compound, case, functional, remark, "log10 uptake-rate ratio, Ru(0001) over HfO2, at 250 °C (lower bound)", "log10 uptake-rate ratio, Ru(0001) over HfO2, at 400 °C (lower bound)", "log10 uptake-rate ratio, Ru(0001) over HfO2, at 550 °C (lower bound)", "upper bound on log10 of the uptake-rate ratio, Ru(0001) to HfO2, at 250 °C", "upper bound on log10 of the uptake-rate ratio, Ru(0001) to HfO2, at 400 °C", "upper bound on log10 of the uptake-rate ratio, Ru(0001) to HfO2, at 550 °C"
clean Ru(0001) vs. amorphous HfO2 with 6.7 OH/nm², "initial uptake of MoO2Cl2 after the inhibitor 3-hexyne (100 Pa; a full layer wherever it stays), precursor partial pressure 10 Pa", transition-state theory on r²SCAN+rVV10 (no better than guessing on published processes), "this method missed its lab check on sticking probabilities; first steps on ideal surfaces, not a film's selectivity; one patch of a glass that a learned potential made; the limits are for a further step that takes 1 s or no time; this approach missed its lab check on selectivity; uptake on Ru(0001) is rough", -9.6, -11.4, -12.4, -4.9, -4.7, -4.5